DFT results

r2SCAN+rVV10 predicts that orthorhombic Cs₂Hg₃S₄ (space group Ibam, No. 72) has an EFG Vzz (Cs) of 5.98 ×10²¹ V/m², an EFG asymmetry parameter η at the Cs site of 0.32, a magnitude of CQ(Cs) of 0.496 MHz, a highest Cs NQR frequency of 0.105 MHz, an EFG Vzz (S) of -11.6 ×10²¹ V/m² and an EFG asymmetry parameter η at the S site of 0.81.